{"compound": "t-HfO2 (112) slab in vacuum (P42/nmc, 3 cation layers)", "system": "indexed on a 3.6 × 3.6 × 5.2 Å cell, bare, held to its symmetry", "method": "r²SCAN+rVV10", "remark": "not checked against measurements; keeps its phase only while its symmetry is held", "surface stress along the 5.04 Å cell edge (tensile positive) [N/m]": -3.54, "surface stress τ transverse to the 5.04 Å unit-cell edge (τ > 0 tensile) [N/m]": 4.63, "shear surface stress along the 5.04 Å cell edge (absolute value) [N/m]": 0.01}